Calculated properties

compound	symmetry	system	method	remark	result
zinc-blende InP	F-43m	P on In's site, net spin 0 μB at charge +2 and 1 μB at charge +1	r²SCAN	from an extrapolated curve; such barriers missed their lab check, and real ones can be far lower	classical electron capture barrier at charge +2 from the configuration coordinate diagram 0.02 eV; height of the crossing point above the initial-state minimum in the configuration coordinate diagram, hole capture at q = +1 0.04 eV
tetragonal (P42/nmc) ZrO2 with Eu on 12.5% of the cation sites and compensating vacancies on 3.12% of the O sites	-	stress-free, one quasi-random Zr28Eu4O62 cell	GGA-PBEsol	not checked against measurements	minimum pseudocubic lattice parameter 5.128 Å; median of the three pseudocubic lattice parameters 5.130 Å; longest pseudocubic axis 5.155 Å
monoclinic Ga$_{2}$O$_{3}$	-	In$_\text{Ga}$-Vac$_\text{O}$ associate, charge +1, spin 1/2, on the Ga site with 4 O at a mean 1.84 Å and the O site with 3 Ga at a mean 1.91 Å, about Cs symmetry, nucleus: O with 2 Ga at 1.82 to 1.92 Å and 1 In at 2.05 Å, 2.05 Å from the atom with the most spin, mean of 2 alike	HSE	this charge is never the stable one	isotropic ¹⁷O hyperfine constant A$_{iso}$ -31.5 MHz; uniaxial hyperfine constant b of the oxygen-17 nucleus (A∥ = a + 2b) -10.4 MHz; ¹⁷O quadrupole coupling constant 6.58 MHz; η$_{Q}$ 0.29; integrated spin magnetization in the atom's Voronoi volume 0.060 electrons; l = 0 projected spin population in the atom's PAW sphere 0.004 electrons
trigonal Nb$_{2}$N	P$\bar{3}$1m	Cl$_\text{i}$ diffusion, at rest Cl takes a site of N and pushes that atom out, at the highest saddle for diffusion in three dimensions, Cl next to 5 Nb and 3 N	r²SCAN	-	shortest chlorine-niobium distance 2.30 Å; shortest chlorine-nitrogen distance 2.41 Å; shortest distance from Cl to any Nb site of the undistorted host lattice 1.72 Å; jump length of Cl 3.55 Å
MoF6 adsorbed on fluorinated bixbyite Y2O3(111), with 3.1 bridging F per nm²	-	coverage 0.52 per nm², intact	r2SCAN+rVV10	not checked against measurements; partly dissociated, with a bond stretched by over 18%; a bond of the surface opens	E$_{slab}$+ads − E$_{slab}$ − E$_{ads}$,free -3.07 eV
monoclinic ZrO$_{2}$	-	Ti$_\text{Zr}$-F$_\text{i}$ associate, charge -2, spin 1/2, about C1 symmetry, nucleus: O with 3 Zr at 2.13 to 2.20 Å and 1 Ti at 2.30 Å, 2.3 Å from the atom with the most spin	PBEsol on HSE06 geometries	-	isotropic ¹⁷O hyperfine constant A$_{iso}$ -1.45 MHz; uniaxial hyperfine constant b of the oxygen-17 nucleus (A∥ = a + 2b) -1.82 MHz; ¹⁷O quadrupole coupling constant 0.37 MHz; integrated spin magnetization in the atom's Voronoi volume 0.014 electrons
pristine Ru(0001)	-	band of the antisymmetric C-H stretch of CH3 bonded to Al (2 modes per cell) at the reacting site after the step AlMe3 → AlMe2* + Me*, 1.0 nm² cell	r2SCAN+rVV10	such values missed their lab check in r2SCAN+rVV10; the product may have lower forms	mean harmonic wavenumber weighted by IR intensity 3088 cm-1; 0→1 transition wavenumber (Morse oscillator estimate) 2959 cm-1; ν̃_harm with H replaced by ²H 2284 cm-1
the gas-phase protolysis SiH2I2 + CH3CH(CH3)OH → SiH2IOCH(CH3)2 + HI	-	-	CCSD(T)//ωB97X-D3(BJ)	the same calculation in ωB97M-V missed its lab check on activation energies; its basis overbinds saddles with such heavy atoms, so the barrier is probably too low	ΔH‡ (298 K, singlet path, vs. separated reactants) 15.2 kJ mol⁻¹
HfO$_{2}$ (polar orthorhombic, No. 29) doped with Sc and V on 6.25% and 6.25% of the cation sites respectively	-	stress-free, one quasi-random Hf28Sc2V2O64 cell	HSE	not checked against measurements	mean electronic dielectric constant 4.53
wurtzite AlN	P6$_{3}$mc	point defect Ni$_\text{Al}$, charge 0, spin 3/2, about C3v symmetry, nucleus: Ni with 4 N at 1.93 to 1.95 Å, part of the defect and with the most spin	PBEsol on HSE06 geometries	not checked against measurements	⁶¹Ni quadrupole coupling constant -4.63 MHz
a single Nb adatom on Pt(100)	-	-	r2SCAN+rVV10	this method missed its lab check on barriers; the adatom is metastable, as it's lower once it enters or rearranges the surface	adatom migration barrier for hopping in the most favorable direction 1.901 eV; adatom–surface atom exchange barrier, E$_{ex}$ 0.280 eV
non-crystalline HfO$_{2}$ layer over a non-crystalline In$_{2}$O$_{3}$ underlayer	-	In atom (bonded to 4 O at 2.06 to 2.17 Å; 2.6 Å from the defect's centre; 3.0 Å into the amorphous In2O3 from the interface) at an O vacancy with 2 N in place of 2 O beside it (charge +2; 0.6 Å into the amorphous In2O3 from the interface) in a stack	HSE06 ΔSCF	atoms' shifts narrowly missed their lab check; one small model of the interface; includes a wider rearrangement of the stack	In 3d chemical shift relative to the same atom in the absence of the defect 0.79 eV
amorphous In-Zn oxide (In:Zn = 2:1)	-	O atom (bonded to 2 In and 2 Zn; 3.75 Å from the defect) at an O vacancy holding one H (charge -1; as H on metal; the missing O was bonded to 2 In and 2 Zn; nearest metals Zn at 1.8 Å, In at 1.8 Å, Zn at 2.3 Å, In at 2.3 Å and Zn at 3.3 Å)	LAK on r2SCAN geometries	such values missed their lab check; a learned potential made the glass; the structure isn't a minimum in HSE06; it may ionize in a larger cell; metals trap two of the electrons, and in HSE06 such forms are almost never as stable as charge +1	C_Q(¹⁷O) 2.39 MHz
the reaction Si2Cl6* → 2 SiCl3* on Si-terminated NbSi2(10-12) precovered with 3.9 Si per nm²	-	1.53 nm² cell	r2SCAN+rVV10//rev-vdW-DF2	the same calculation in rev-vdW-DF2 missed its lab check on clean surfaces' barriers; the search may have missed a lower arrangement of the layer; DFT didn't follow the whole path	activation energy (E$_{a}$) relative to the adsorbed reactant state 0.48 eV; E$_{TS}$ relative to the gas-phase reactant -0.13 eV
α-cristobalite SiO$_{2}$(101) with 4.9 Q3 silanols (single Si-OH) per nm²	-	reaction O-V(C5H5)* + H2O → O-V(OH)* + CpH (co-reactant's ligand exchange; following O-H* + VCp2 → O-V(C5H5)* + CpH; the grafted V is bonded to one O and one OH of the surface), 1.63 nm² cell	transition-state theory on RPBE//r2SCAN+rVV10	r2SCAN+rVV10 missed its lab check on barriers; a lower path may exist	log₁₀ of the first-order rate constant for reaction from the adsorbed state, in s⁻¹, at 300 °C 2.3; log₁₀ of the first-order rate constant for reaction from the adsorbed state, in s⁻¹, at 400 °C 3.8
galena (PbS)	Fm-3m	Si on S's site, in the growth that favours it most, with chemical potentials relative to the elements of 0 eV for Si and -1.34 eV for S	r2SCAN+rVV10 with HSE06 band edges	not checked against measurements	formation energy (charge -1, Fermi level at VBM) 2.58 eV; formation energy (charge -2, Fermi level at VBM) 2.74 eV; E$_{form}$ (E$_{F}$ at midgap) 1.93 eV
Hf$_{0.5}$Zr$_{0.5}$O$_{2}$ (polar orthorhombic, No. 29) doped with Y and Ta on 6.25% and 6.25% of the cation sites respectively	-	(001) film at -2% biaxial strain, one quasi-random Hf14Zr14Y2Ta2O64 cell, uniform polarization reversal with the polar and spacer layers swapping roles	r²SCAN	the same calculation in r2SCAN+rVV10 missed its lab check; real films switch at far lower fields	intrinsic coercive field from the maximum slope of the switching path, forward 13.6 MV/cm; theoretical intrinsic coercivity from the steepest slope of the polarization-reversal path, backward 13.4 MV/cm
α-Al$_{2}$O$_{3}$	R$\bar{3}$c	Hf$_\text{Al}$-O$_\text{i}$ associate, charge +2, spin 1/2, about C1 symmetry, nucleus: Hf with 7 O at 1.98 to 2.45 Å, part of the defect, 2.45 Å from the atom with the most spin	HSE	the isotropic part lacks core polarization	A$_{iso}$(¹⁷⁷Hf) -3.58 MHz; ¹⁷⁷Hf dipolar HFC A$_{dip}$ (A∥ = A$_{iso}$ + 2A_dip) -0.29 MHz
initially bare β-Si3N4(10-10), after replacing 4.5 N per nm² by 3 Br each	-	1.32 nm² cell	r2SCAN+rVV10	a rebuilt layer, which a real surface needn't reach; from a provisional projection	mean ICOHP for Br-Si pairs where the added Br binds to 1 Si -6.89 eV; ICOBI-derived mean bond order of Br–Si bonds formed by added Br having 1 Si in the first coordination shell 0.91
amorphous In-Ga-Zn oxide (In:Ga:Zn = 5:1:3)	-	defect-free	r²SCAN	such values missed their lab check; a learned potential made the glass	highest average absolute ⁶⁷Zn quadrupole coupling constant C_Q of 6 quenched models 21.9 MHz; 1σ spread of the average magnitude of the ⁶⁷Zn nuclear quadrupole coupling constant (C_Q) over 6 quenched structures 1.0 MHz; gallium-71 mean absolute C_Q (average of 6 quenched samples) 14.9 MHz; gallium-71 mean absolute C_Q (min of 6 quenched samples) 11.2 MHz; average magnitude of the ⁷¹Ga quadrupole coupling constant C_Q, maximum of 6 quenched samples 17.6 MHz; 1σ quench-to-quench scatter of the mean absolute C_Q of ⁷¹Ga (6 quenched samples) 2.2 MHz
near-interfacial V_O defect with one S atom added, a-HfO$_{2}$ on a-SiO$_{2}$	-	1.2 Å into the amorphous HfO2 from interface 1	HISS	one site in one model; the defect moves or rebonds away from this site; includes a wider rearrangement of the stack; an unsure charge correction; not checked against measurements	detachment energy of sulfur as a free atom, with the charge state staying at +1 3.74 eV
silicon dangling bond back-bonded to three carbon atoms near the interface of Al$_{2}$O$_{3}$ with the (0001) face of 4H-SiC	-	0.9 Å into the 4H-SiC from interface 1, the Si face, (0001), of 4H-SiC against Al2O3, total charge 0, reaction: Si-H + H′2 → Si-H′ + HH′	HISS + transition-state theory with a kT/h prefactor	one path at one site in one model; the same calculation in HSE06 missed its lab check	log10 k$_{f}$ (k$_{f}$ in s⁻¹, ZPE-corrected) at 125 °C -12.0; log10 k$_{f}$ (k$_{f}$ in s⁻¹, ZPE-corrected) at 400 °C -1.6; log10 of the ZPE-corrected reverse rate constant in s⁻¹ at 125 °C -11.7; log10 of the ZPE-corrected reverse rate constant in s⁻¹ at 400 °C -1.4
HCl attack on a Sn(OH)F$_{2}$-OSn(OH)$_{3}$ cluster representing SnO$_{2}$ with Sn–O bond rupture in aqueous medium	-	3 further explicit waters, etchant at 1 mol/L, its parts already together, a path on which the metal first binds the new group	r2SCAN-D4/SMD//B3LYP-D4	this method missed its lab check; includes the metal's uptake of water; the metal may hold too few waters; forms with a further bridge, which can be much lower, were left out	complexation free energy at 25 °C (reactant complex minus separated reactants) -124.0 kJ mol⁻¹; ΔG of TS1 for Sn-Cl bond formation at 25 °C with respect to the separate reactants -101.9 kJ mol⁻¹; Gibbs free energy of the intermediate (bond intact, new non-water ligand on the metal) relative to the separated reactants at 25 °C -184.4 kJ mol⁻¹; G(TS2) − G(separated reactants) for the Sn–O bond-breaking step at 25 °C -125.6 kJ mol⁻¹; relative Gibbs energy of the post-reaction complex (25 °C, separated reactants as zero) -149.7 kJ mol⁻¹
aqueous conversion of [Zr(C2H4NO2)2(OH)3]⁻ (pentagonal bipyramidal, singlet, ligand bound by 2 amine N and 2 carboxyl O) to [Zr(C2H4NO2)2(OH)3(H2O)]⁻ (dodecahedral, singlet, ligand bound by 2 amine N and 2 carboxyl O)	-	balanced by liquid water; ligand, in any protonation state: glycinate	PBE0-D3(BJ)/SMD//B3LYP-D4 with no outer waters	not checked against measurements	Gibbs energy change under standard-state conditions at 25 °C 35.8 kJ mol⁻¹
amorphous InZnO_x (In/Zn = 1/1)	-	O atom (of a hydroxyl; neighbours Zn at 2.04 Å (which has 4 O), Zn at 2.11 Å (5 O), Zn at 2.14 Å (4 O); H at 0.974 Å; 0.97 Å from the defect) at interstitial H (charge -1; as a hydroxyl; nearest metals Zn at 2.4 Å, Zn at 2.5 Å, Zn at 2.6 Å, Zn at 2.8 Å and In at 3.3 Å)	r2SCAN ΔSCF	a learned potential made the glass; it may ionize in a larger cell; metals trap two of the electrons, and in HSE06 such forms are almost never as stable as charge +1; without the cell's charged background, about 0.2 eV higher per unit of positive charge	O 1s BE shift vs. mean O BE of the defect-free film 0.98 eV
amorphous InZnO_x (In/Zn = 1/2)	-	O atom (bonded to 1 In and 3 Zn; 2.96 Å from the defect) at interstitial H (charge -1; as a hydroxyl; nearest metals Zn at 2.2 Å, Zn at 2.4 Å, Zn at 2.5 Å, Zn at 2.5 Å and Zn at 2.6 Å)	LAK on r2SCAN geometries	such values missed their lab check; a learned potential made the glass; it may ionize in a larger cell; metals trap two of the electrons, and in HSE06 such forms are almost never as stable as charge +1; includes a lasting rearrangement of the glass	C_Q(¹⁷O) -2.56 MHz
a 6-atom Co cluster on TiN(111), with a full layer of NH in the places of the next N	-	-	r2SCAN+rVV10	an idealized termination; this method missed its lab check; reactions weren't searched for, so a lower one may exist	energy of the configuration with broken surface bonds relative to the lowest-energy intact one -3.63 eV
orthorhombic RhSi	Pnma	self-supporting film (orientation (001), thickness 1.28 nm), 16 atomic layers, both faces Si-terminated and cut 0.93 Å above the next Rh layer	RPBE on rescaled r2SCAN geometries	-	Fermi-level DOS per atom 0.452 states/(eV atom)
gaseous LaO(OH)	-	name: hydroxooxolanthanum	binary-encounter-Bethe (BEB) theory on G0W0 levels//ωB97X-D3(BJ)	not checked against measurements	electron-impact ionization rate constant (Maxwellian EEDF, T$_{e}$ = 2 eV) 7.3e-16 m³/s; electron-impact ionization rate constant (Maxwellian EEDF, T$_{e}$ = 3 eV) 4.4e-15 m³/s; electron-impact ionization rate constant (Maxwellian EEDF, T$_{e}$ = 5 eV) 2.2e-14 m³/s; electron-impact ionization rate constant (Maxwellian EEDF, T$_{e}$ = 10 eV) 8.9e-14 m³/s
hydroxylated hexagonal La2O3(0001), with 10.0 OH per nm²	-	reaction O-H* + O-Ta(NMe2)4* → (O)2Ta(NMe2)3* + HNMe2 (later ligand exchange; following O-H* + Ta(NMe2)5 → O-Ta(NMe2)4* + HNMe2; the grafted Ta is bonded to one O of the surface), 1.20 nm² cell	r2SCAN+rVV10	-	bond distance of the new Ta-O bond in the product state 2.02 Å
amorphous GaZnO_x (Ga/Zn = 1/5)	-	O atom (bonded to 1 Ga and 2 Zn; 2.90 Å from the defect) at an O vacancy (charge 0; the missing O was bonded to 2 Ga and 1 Zn; nearest metals Ga at 1.3 Å, Ga at 1.5 Å, Zn at 2.6 Å, Zn at 3.1 Å and Zn at 3.1 Å)	HSE06 on r2SCAN geometries	such values missed their lab check; a learned potential made the glass	C_Q(¹⁷O) 4.12 MHz
N replacing O, plus added H, near the interface of an amorphous Al$_{2}$O$_{3}$ layer on amorphous InGa$_{3}$Zn$_{2}$O$_{8}$	-	0.2 Å into the amorphous InGa3Zn2O8 from interface 1	HISS	one site in one model; includes a wider rearrangement of the stack; an unsure charge correction; the passivant doesn't stay bonded at the defect; not checked against measurements	detachment energy of hydrogen as a free atom, with the charge state staying at +4 4.12 eV